{"compound": "BaScSnF", "space_group": "P4/nmm", "method": "SevenNet-0 (machine-learned potential)", "remark": "doubtful: it relaxed to a cell whose proportions differ from the given one's by over 8%", "formation energy [eV/atom]": -1.8}
{"compound": "titanium copper telluride (Ti₄CuTe₈)", "space_group": "F-43m", "method": "DFT (r2SCAN)", "formation energy [eV/atom]": -0.7}
{"compound": "magnesium palladium lead arsenide (Mg₆Pd₈PbAs)", "space_group": "P2/m", "method": "DFT (PBEsol)", "cell volume per atom [Å³ per atom]": 16}
{"compound": "Mn-Pt compound Mn₃Pt", "space_group": "Pm-3m", "method": "DFT (LDA)", "remark": "not the ground state; doubtful", "formation energy [eV/atom]": -0.1}
{"compound": "MnFe2Al3", "space_group": "Cmmm", "system": "at 2 GPa", "method": "WC", "cell volume per atom [Å³ per atom]": 12}
{"compound": "UV2", "space_group": "Fd-3m", "method": "DFT (LDA)", "formation energy [eV/atom]": 0.2}
{"compound": "Mn-Ru-Al compound MnRu₂Al₃", "space_group": "P4/mmm", "method": "PBEsol+DMFT", "largest lasting magnetic moment of any d shell in the paramagnetic regime [Bohr magnetons]": 2.732, "maximum instantaneous local moment of a d shell [Bohr magnetons]": 3.043}
{"compound": "niobium platinum silicide (NbPtSi)", "space_group": "Imma", "method": "DFT (r2SCAN)", "electronic DOS in a window of about ±0.2 eV centered on the Fermi energy [states/eV per atom]": 0.415}
{"compound": "RhZn2Ga", "space_group": "P21/m", "system": "+1% biaxial strain in the (001) plane, other dimensions held", "method": "DFT (PBEsol)", "electronic DOS in a window of about ±0.2 eV centered on the Fermi energy [states/eV per atom]": 0.388, "ΔE vs. the undeformed cell [meV/atom]": 2.342, "average in-plane stress (tensile positive) [GPa]": 3.085}
{"compound": "calcium lead telluride (CaPb₂Te₃)", "space_group": "Immm", "method": "DFT (PBEsol)", "formation energy [eV/atom]": -0.8}
{"compound": "Cr₃C₂ (chrome carbide)", "space_group": "Cmcm", "system": "biaxially strained by +1% in the (001) plane", "method": "hybrid DFT (HSE06)", "electronic DOS in a window of about ±0.2 eV centered on the Fermi energy [states/eV per atom]": 0.410, "ΔE vs. the undeformed cell [meV/atom]": 3.548, "average in-plane stress (tensile positive) [GPa]": 6.328}
{"compound": "ZrCu4Cd", "space_group": "F-43m", "method": "r²SCAN-L", "formation energy [eV/atom]": -0.1}